First-principles data

- SiClCH3* dissociation to CH3* and SiCl* on the silicon-terminated hexagonal MoSi2(10-11) surface: harmonic transition-state theory on rev-vdW-DF2 (remark: this method missed its lab check on barriers) log10(kf/s⁻¹) at 200 °C 0.4, log10(kf/s⁻¹) at 300 °C 2.5, log10(kf/s⁻¹) at 400 °C 4.0, log10 of the reverse reaction rate per site in s⁻¹ at unit coverages and 300 °C 0.9
- ruthenium (0001) bearing a complete H adlayer in the fcc positions, C atom (in C7H20NSi, which has no bond to the surface; bonded to 2 H, C and N; one of 2 alike) of reacted SiMe3(NEt2) (turned into C7H20NSi (with H from the slab, with no bond to the surface)), surface coverage 0.99 nm⁻²: r²SCAN on r²SCAN+rVV10 geometries (remark: other products may be lower) net Bader charge of the carbon atom in the ground state 0.21 e, range (max − min) of C 1s shifts over like atoms in the initial-state approximation 0.22 eV
- AlCl3 adsorbed on diamond(111), with one H on each top C atom, coverage 1.14 per nm², intact: HSE06-D3//r²SCAN+rVV10 (remark: not checked against measurements; counts from the monomer, though the vapour can be largely dimers) ΔE_ads (negative means binding) -0.55 eV
- gas-phase dissociative electron attachment e⁻ + BCl2(NHMe) → BCl(NHMe) + Cl⁻: CCSD(T)//ωB97X-D3(BJ) (remark: not checked against measurements) Eth (thermochemical, 0 K) 1.63 eV
- Si2N2O (Cmc21), Sb on Si's site, charge 0, spin 1/2, about C1 symmetry, nucleus: Si with 1 O at 1.64 Å and 3 N at 1.71 to 1.73 Å, 3.09 Å from the atom with the most spin: PBEsol on HSE06 geometries spin density integrated over the atom's Voronoi cell 0.003 electrons
- H2O on the Al-terminated (100) surface of RuAl: detailed balance with unit sticking on RPBE//rev-vdW-DF2 (remark: the same calculation in rev-vdW-DF2 missed its lab check on binding energies) common logarithm of the desorption rate coefficient k_des in s⁻¹ at 200 °C 12.9, common logarithm of the desorption rate coefficient k_des in s⁻¹ at 300 °C 13.2, common logarithm of the desorption rate coefficient k_des in s⁻¹ at 400 °C 13.4
- amorphous indium gallium zinc oxide with an atomic ratio of In:Ga:Zn = 1:2:1, O atom (neighbours Ga at 1.81 Å (which has 4 O), In at 2.10 Å (5 O), In at 2.19 Å (6 O); 2.87 Å from the defect) at an O vacancy (charge +2; the missing O was bonded to 1 In, 1 Ga and 1 Zn; nearest metals Zn at 2.1 Å, Ga at 2.7 Å, In at 2.9 Å, Zn at 3.4 Å and Ga at 3.5 Å): LAK ΔSCF on r²SCAN geometries (remark: not checked against measurements; a learned potential made the glass; includes a lasting rearrangement of the glass; without the cell's charged background, about 0.2 eV higher per unit of positive charge) O 1s core-level shift (CLS) from the mean O binding energy in the pristine film 0.10 eV
- CHC adsorbed on Co/Si-terminated CoSi(100) precovered with 13.7 Si per nm², 1.17 nm² cell: rev-vdW-DF2 (remark: this method missed its lab check on clean surfaces) formation energy relative to CH4(g) and H2(g) 3.10 eV, ΔE_ads relative to the clean surface (positive = weaker adsorption) -0.16 eV